PBEsol predicts that the (11-20) surface of hexagonal Fe2SeTe in P-6m2 (7.8 Å thin film) has a γ_surf of 0.79 J m-2.

PET-MAD-S 1.6 (machine-learned potential) predicts that the (11-20) surface of rhombohedral CGeSiSn in R3m (7.5 Å thin film) has a γ_surf of 1.21 J m-2.

PBEsol predicts that the (10-11) surface of trigonal Al2CaGe2 in P-3m1 (13.0 Å thin film) (remark: doubtful: it includes the strain energy of another functional's geometry) has a γ_surf of 0.98 J m-2.

MACE-MPA-0 (machine-learned potential) predicts that the (11-20) surface of trigonal AsGaInSb in P3m1 (4.3 Å thin film) has a γ_surf of 0.29 J m-2.